Within HSE06 hybrid DFT, Li11CuMo6O24 [P1] (carriers: holes) (remark: or more) is found to have a hole mass in HSE06, in the lightest direction of 50.00 mₑ and a hole mass in HSE06, in the heaviest direction of 50 mₑ.